[r2SCAN meta-GGA] SnGeO3 (C2/c): rms vibrational amplitude of Sn in the a direction at 298 K = 0.090 Å, rms displacement u_rms of Sn along [010] at T = 298 K = 0.082 Å, u_rms of Sn along c at 298 K = 0.100 Å, rms vibrational amplitude of Ge in the a direction at 298 K = 0.074 Å, rms displacement u_rms of Ge along [010] at T = 298 K = 0.079 Å, u_rms of Ge along c at 298 K = 0.071 Å
[r2SCAN+rVV10] ordered Mg0.5Hg0.25Cd0.25Se (I-42m): one-dimensional r.m.s. amplitude of vibration of magnesium atoms at 0 K = 0.062 Å, one-dimensional r.m.s. amplitude of vibration of mercury atoms at 0 K = 0.046 Å, one-dimensional r.m.s. amplitude of vibration of cadmium atoms at 0 K = 0.048 Å, one-dimensional r.m.s. amplitude of vibration of selenium atoms at 0 K = 0.047 Å
[HSE06 with spin–orbit coupling] Cu2HgSiTe2S2 (C2), holes: largest ratio of power factor to scattering time at 300 K = 17 ×10¹⁰ W/(m K² s), largest ratio of power factor to scattering time at 600 K = 39 ×10¹⁰ W/(m K² s), largest ratio of power factor to scattering time at 900 K = 58 ×10¹⁰ W/(m K² s)
[r2SCAN+U] NiCoMnF6 (P42nm): one-dimensional r.m.s. amplitude of vibration of nickel atoms at 0 K = 0.041 Å, one-dimensional r.m.s. amplitude of vibration of cobalt atoms at 0 K = 0.041 Å, one-dimensional r.m.s. amplitude of vibration of manganese atoms at 0 K = 0.044 Å, one-dimensional r.m.s. amplitude of vibration of fluorine atoms at 0 K = 0.063 Å
[HSE06 with spin–orbit coupling] InP5 (Pmc21): a-axis Seebeck coefficient α_a (undoped, T = 600 K) = 262 μV/K, a-axis Seebeck coefficient α_a (undoped, T = 900 K) = 209 μV/K, Seebeck tensor component S_bb at 600 K without doping = -392 μV/K, Seebeck tensor component S_bb at 900 K without doping = -163 μV/K, Seebeck tensor component S_cc at 600 K without doping = -33 μV/K, Seebeck tensor component S_cc at 900 K without doping = -19 μV/K
[r2SCAN meta-GGA] Ag2MnSnS4 (I-4): F_vib(50 K) = 31 meV atom⁻¹, F_vib(100 K) = 25 meV atom⁻¹, F_vib(200 K) = 2 meV atom⁻¹, F_vib(298 K) = -32 meV atom⁻¹, F_vib(600 K) = -177 meV atom⁻¹, F_vib(1000 K) = -429 meV atom⁻¹
[HSE06 with spin–orbit coupling] ZnC4N6 (Pnma), holes (remark: The holes are so heavy that they may hop rather than move in bands, which the calculation assumes): Seebeck coefficient S at T = 300 K and doping concentration 1e+18 cm⁻³ = 805 μV/K, Seebeck coefficient S at T = 300 K and doping concentration 1e+19 cm⁻³ = 607 μV/K, Seebeck coefficient S at T = 300 K and doping concentration 1e+20 cm⁻³ = 408 μV/K, Seebeck coefficient S at T = 300 K and doping concentration 1e+21 cm⁻³ = 208 μV/K
[r2SCAN meta-GGA] LaMgON (Pca21) (remark: signs depend on the cell's orientation): r13^el = 0.49 pm/V, r51^el = 0.50 pm/V, r33^el = 1.20 pm/V, r23^el = 0.03 pm/V, r42^el = 0.02 pm/V